{"compound": "CuPtPdMg", "space_group": "No. 47", "method": "r²SCAN", "bulk elastic modulus [GPa]": 153}
{"compound": "TiP2S8", "space_group": "No. 118", "method": "r2SCAN+rVV10", "bulk elastic modulus [GPa]": 18}
{"compound": "Hf3Ni2RhAl3", "space_group": "P-62m", "method": "r²SCAN", "bulk elastic modulus [GPa]": 160}
{"compound": "PbFeO4B", "space_group": "No. 62", "method": "r2SCAN+U", "bulk elastic modulus [GPa]": 72}
{"compound": "La3Fe7Ga2", "space_group": "R-3m", "method": "r²SCAN", "bulk elastic modulus [GPa]": 83}
{"compound": "Ga5Ir2Ba", "space_group": "No. 71", "method": "r²SCAN", "bulk elastic modulus [GPa]": 46}
{"compound": "Dy8Rh5C12", "space_group": "C2/m", "method": "r²SCAN", "bulk elastic modulus [GPa]": 122}
{"compound": "AlZnCu2Pt2Ti2", "space_group": "No. 115", "method": "r²SCAN", "bulk elastic modulus [GPa]": 177}